Computed values

[r2SCAN+U] AgCuPO4 (Pbca): antiferromagnetic-to-paramagnetic transition temperature = 10 K, magnetic transition temperature (MFA) = 21 K, asymptotic Curie temperature = -19 K, magnon bandwidth W = 11 meV, spin-wave velocity along the fastest direction = 4.8 km s⁻¹
[r2SCAN+U] LaMn4O(BO3)3 (Cm): antiferromagnetic-to-paramagnetic transition temperature = 29 K, magnetic transition temperature (MFA) = 47 K, asymptotic Curie temperature = -27 K, magnon bandwidth W = 5.5 meV, magnon velocity (minimum) = 0.78 km s⁻¹
[r²SCAN] K3PtO2 (Pnnm, orthorhombic): antiferromagnetic-to-paramagnetic transition temperature = 1.8 K, magnetic transition temperature (MFA) = 4.6 K, asymptotic Curie temperature = 1.7 K, magnon bandwidth W = 4.0 meV, spin-wave velocity along the fastest direction = 0.88 km s⁻¹
[r2SCAN+rVV10] IrSbXeF12 (Cc): antiferromagnetic-to-paramagnetic transition temperature = 4.1 K, magnetic transition temperature (MFA) = 10 K, asymptotic Curie temperature = -10 K, magnon bandwidth W = 2.6 meV, spin-wave velocity along the fastest direction = 1.6 km s⁻¹
[r²SCAN] Cs2KRuO4 (I-4, tetragonal): antiferromagnetic-to-paramagnetic transition temperature = 1.7 K, magnetic transition temperature (MFA) = 4.0 K, asymptotic Curie temperature = -4.8 K, magnon bandwidth W = 2.3 meV, spin-wave velocity along the fastest direction = 1.7 km s⁻¹
[r²SCAN] CsHgBe2F8 (C2/m, monoclinic): antiferromagnetic-to-paramagnetic transition temperature = 0.68 K, magnetic transition temperature (MFA) = 6.0 K, asymptotic Curie temperature = -5.7 K, magnon bandwidth W = 3.2 meV, spin-wave velocity along the fastest direction = 2.6 km s⁻¹
[r²SCAN] Sr6CuRu2O12 (C2/m): antiferromagnetic-to-paramagnetic transition temperature = 113 K, magnetic transition temperature (MFA) = 348 K, asymptotic Curie temperature = -291 K, magnon bandwidth W = 105 meV, spin-wave velocity along the fastest direction = 23 km s⁻¹, magnon velocity (minimum) = 5.9 km s⁻¹
[r²SCAN] TaCrSi (Pnma, orthorhombic) (remark: With all its spins parallel, the crystal lies 126 meV per spin above this order in r2SCAN, which is far less than in the model. So its spins don't follow the model, and none of these values can be relied on): antiferromagnetic-to-paramagnetic transition temperature = 1300 K, magnetic transition temperature (MFA) = 1830 K, asymptotic Curie temperature = -796 K, magnon bandwidth W = 528 meV, spin-wave velocity along the fastest direction = 120 km s⁻¹